amorphous In-Ga-Zn oxide (In:Ga:Zn = 2:1:1), O atom (bonded to 2 In and 1 Ga; 4.00 Å from the defect) at an O vacancy (charge 0; the missing O was bonded to 1 In, 1 Ga and 1 Zn; nearest metals Ga at 1.5 Å, In at 1.7 Å, Zn at 2.0 Å, Ga at 3.1 Å and Zn at 3.5 Å) | r²SCAN (remark: such values missed their lab check; a learned potential made the glass) | ¹⁷O quadrupole coupling C_Q (eQV_zz/h) 5.15 MHz | EFG asymmetry parameter η 0.66
a shorted capacitor of polar (Pca21) Hf0.5Zr0.5O2 (001) between Pt(110) electrodes, 8 cation planes thick, ordered alloy, fcc Pt strained to fit the film, abrupt single-domain model, polarization counted from cubic fluorite, polarized from bottom to top, with one O vacancy in the outermost layer at the top interface, one per 79 Å², neutral cell, planes counted from the interface that the polarization points away from | r²SCAN+rVV10 (remark: not checked against measurements; the electrode is strained by up to 5.7%; an electrode reconstructed) | DOS(E_F) of cation plane 7 0.0029 per eV per cation | DOS(E_F) of cation plane 8 0.045 per eV per cation